Computed values

Nb5Si3 [I4/mcm, No. 140] ((001) plane strained biaxially by +3%, remaining dimensions unchanged) was studied in DFT-PBE, where its average DOS within approximately ±0.4 eV of the Fermi level equals 0.455 states/eV per atom.
CoMgTi4O8 [F-43m, No. 216] was studied in DFT-PBEsol (remark: doubtful), where its average DOS within approximately ±0.4 eV of the Fermi level equals 0.632 states/eV per atom and its max. atomic spin moment ms equals 1.955 μ_B.
WPd [P4/mmm, No. 123] was studied in PW91, where its average DOS within approximately ±0.4 eV of the Fermi level equals 0.826 states/eV per atom.
Within DFT-PBE, Re2MoO9 [I4/mmm, No. 139] (I4/mmm site ordering, fraction of unlike pairs = 56%) is found to have an average DOS within approximately ±0.4 eV of the Fermi level of 0.192 states/eV per atom and a relative energy vs. P4/mmm ordering of -6.960 meV/atom.